Simulation summary

AgAlS2 in P-4m2 by HSE06 hybrid DFT -> calculated band gap 2.7 eV [experiment: AgAlS2 (chalcopyrite, I-42d): band gap = 3.13 eV]
ReP2H8Br6 in Fm-3m, No. 225 by r2SCAN+rVV10 -> calculated band gap 1.8 eV
AlScCa2O5 in Ima2, No. 46 by HSE06 hybrid DFT -> calculated band gap 5.2 eV
TiK2At6 in P2_1/c, No. 14, no spin by r2SCAN+rVV10 -> calculated band gap 1.0 eV
CsBa3PbBi in Pmc21 by HSE06 hybrid DFT -> calculated band gap 0.4 eV
Ga3Ni2Sr in P6/mmm, No. 191 by r2SCAN meta-GGA -> calculated band gap 0.0 eV
Fe2O5As in Pnnm, No. 58 by r2SCAN+U -> calculated band gap 0.8 eV
potassium fluoride (KF) in F-43m, No. 216 by r2SCANh -> calculated band gap 6.7 eV [experiment: KF (rocksalt, Fm-3m): band gap = 10.7 eV]